Simulation summary

- low-density amorphous InGaZnO4 (5.53 g/cm³) with an O vacancy, sample #8 (168 atoms), Fermi level at the CBM, relative to ½O2: hybrid DFT (HSE06) (remark: a learned potential made the glass; not checked against measurements) ΔEf(min) + ΔEm(long-range) for charge state +2 4.08 eV